DFT results

* Sr$_2$ZrRuO$_6$ (space group I4/m), (001)-plane biaxial strain: +2%, cell clamped out of plane: PBEsol near-Fermi-level density of states (DOS, window half-width ≈ 0.2 eV) 0.266 states/eV per atom, spin polarization around the Fermi energy -94.65 %, maximum atom-resolved spin moment 1.068 μB, energy difference ΔE with respect to the unstrained lattice 11.58 meV atom⁻¹, average of the two in-plane principal stresses (tension taken as positive) 7.164 GPa
* HfTa$_2$WC$_4$ (space group R3m): WC near-Fermi-level density of states (DOS, window half-width ≈ 0.2 eV) 0.308 states/eV per atom
* MoGeSi (space group I4mm), +4.5% uniaxial strain along [110]: PBEsol (remark: doubtful) near-Fermi-level density of states (DOS, window half-width ≈ 0.2 eV) 0.130 states/eV per atom
* CrNbS$_4$ (space group P-6m2), (0001) in-plane biaxial strain of -1%: rev-vdW-DF2 (remark: doubtful) near-Fermi-level density of states (DOS, window half-width ≈ 0.2 eV) 0.443 states/eV per atom, energy difference ΔE with respect to the unstrained lattice 2.724 meV atom⁻¹, average of the two in-plane principal stresses (tension taken as positive) -2.488 GPa
* AgBGe (space group P6$_3$/mmc): BLYP (remark: doubtful: it relaxed to a cell whose proportions differ from the given one's by over 8%) near-Fermi-level density of states (DOS, window half-width ≈ 0.2 eV) 0.229 states/eV per atom
* MnFePtNi (space group P4mm): LDA (remark: not the ground state) near-Fermi-level density of states (DOS, window half-width ≈ 0.2 eV) 1.942 states/eV per atom, Fermi velocity averaged over the Fermi surface 1.342 10⁵ m/s, spin polarization around the Fermi energy -2.78 %, maximum atom-resolved spin moment 3.260 μB
* W (tungsten) (space group Im-3m): WC near-Fermi-level density of states (DOS, window half-width ≈ 0.2 eV) 0.453 states/eV per atom, Fermi velocity averaged over the Fermi surface 8.197 10⁵ m/s, modulus of rigidity (Hill average) 154.9 GPa, Hill-averaged Young's modulus 400.6 GPa, C$_{11}$ 539.7 GPa, C$_{12}$ 213.8 GPa [experiment: shear modulus 160 GPa (298 K, annealed), Young's modulus 400 GPa (bcc), C11 522.4 GPa (bcc, 298 K), C12 198 GPa (bcc)]
* NiCoS$_2$ (space group P-3m1): LAK near-Fermi-level density of states (DOS, window half-width ≈ 0.2 eV) 0.657 states/eV per atom, Fermi velocity averaged over the Fermi surface 3.295 10⁵ m/s
* half-Heusler MgCuBi (space group F-43m), (110) in-plane biaxial strain of +1.5%: PW91 near-Fermi-level density of states (DOS, window half-width ≈ 0.2 eV) 0.199 states/eV per atom, Fermi velocity averaged over the Fermi surface 7.500 10⁵ m/s
* TaNbS5 (space group Pm): PBE near-Fermi-level density of states (DOS, window half-width ≈ 0.2 eV) 0.577 states/eV per atom
* AlV (space group P-6m2): r2SCAN near-Fermi-level density of states (DOS, window half-width ≈ 0.2 eV) 0.593 states/eV per atom, Fermi velocity averaged over the Fermi surface 3.929 10⁵ m/s
* HfZrN2 (space group P-6m2), +0.8% biaxial strain in the (0001) plane: PBEsol near-Fermi-level density of states (DOS, window half-width ≈ 0.2 eV) 0.253 states/eV per atom, energy difference ΔE with respect to the unstrained lattice 2.559 meV atom⁻¹, average of the two in-plane principal stresses (tension taken as positive) 4.913 GPa